First-principles data

Compound & System & Theory & Remark & Closest bonding distance of adsorbate Mg to surface Ti [Å] \\
\hline
MgCp2 adsorbed on bare TiN(111), ending in Ti & associative (non-dissociative) adsorption at 1.08 nm⁻² & rev-vdW-DF2 & partly dissociated, with a bond stretched by over 18%; at best metastable, as a reacted form is lower in r2SCAN+rVV10 & 2.71 \\